Simulation summary

1. clean Si0.5Ge0.5(001)-2×1, strained to the lattice of Si (−2.0%), reaction Si2H6(g) → Si2H5* + H* (dissociative adsorption) at the two atoms of one dimer (bare Si and bare Si), 2.36 nm² cell: HSE06-D3(BJ)//r2SCAN+rVV10 (remark: r2SCAN+rVV10 missed its lab check on barriers; one random arrangement of the alloy) activation barrier (from the adsorbed state) 0.19 eV, transition-state energy (relative to the separated reactants) -0.58 eV, reverse barrier 2.11 eV, overall barrier (largest rise from any state to a later one) 0.19 eV
2. amorphous SiO$_2$ surface with an OH density of 4.1 nm⁻², reaction OH* + MeSH → SMe* + H2O (MeSH = methanethiol), lateral cell area: 1.45 nm²: HSE06-D3(BJ)//r2SCAN+rVV10 (remark: r2SCAN+rVV10 missed its lab check on barriers; one patch of a glass that a learned potential made; the adsorbed and transition states count from slightly different forms of the surface; the reference surface relaxed to a lower form; the slab has a lower form) activation barrier (from the adsorbed state) 1.87 eV
3. otherwise H-terminated Si(001)-(2×1) with rebonded SB steps, reaction GeH3* + H* → GeH2* + H2(g) (elimination from an adsorbed fragment; the group's H leaves with the other site's H, and its Ge atom bonds to that site) at two neighbouring rebonded atoms at a step's foot (Si-GeH3 and Si-H), 4.73 nm² slab cell: rev-vdW-DF2//r2SCAN+rVV10 (remark: not checked against measurements) activation barrier 2.56 eV, reverse barrier (from the adsorbed products) 1.69 eV
4. amorphous Si$_3$N$_4$ with surface densities of 4.3 NH$_2$ and 4.3 NH per nm², reaction N-H* + AlHMe2 → N-AlMe2* + H2 (AlHMe2 = hydridodimethylaluminium), lateral cell area: 1.16 nm²: optB88-vdW//r2SCAN+rVV10 (remark: r2SCAN+rVV10 missed its lab check on barriers; a higher saddle may lie on the way; its edge-sharing tetrahedra may be unusually reactive; one patch of a glass that a learned potential made; the slab has a lower form) activation barrier (from the adsorbed state) 0.72 eV, transition-state energy (relative to the separated reactants) -1.12 eV